According to r²SCAN+rVV10, Ba$_{6}$N$_{3}$HI$_{2}$ (space group P$\bar{3}$m1, no. 164) has a computed smallest direct gap of 1.30 eV.
According to r²SCAN+rVV10, LuOF (space group R$\bar{3}$m, no. 166) has a min. optical phonon freq. (Γ point) of 96 cm^-1, a highest zone-centre phonon wavenumber with the longitudinal-optical (LO) correction of 619 cm^-1 and a smallest principal static dielectric constant of 6.65.
At the r²SCAN+rVV10, harmonic level, Re$_{3}$SnAs$_{6}$ (space group I4/mmm, no. 139) (element: Sn) shows a lowest Γ-point optical phonon frequency (r2SCAN, negative if imaginary) of 88 cm^-1, a highest optical phonon frequency at the Gamma point calculated with r2SCAN without LO/TO splitting of 283 cm^-1, a lowest r2SCAN vibrational frequency among modes that double the unit cell (negative for an imaginary mode) of 69 cm^-1, a frequency of the most unstable phonon mode from r2SCAN (negative, or 0 if all modes are stable) of 0 cm^-1, a highest frequency in the r²SCAN phonon dispersion of 287 cm^-1 and a r²SCAN mean phonon frequency of 188 cm^-1.
According to DFT-r2SCAN, Th$_{2}$O$_{2}$NF (space group Pmmn, no. 59) has a net spin moment of 0.0 μB per atom.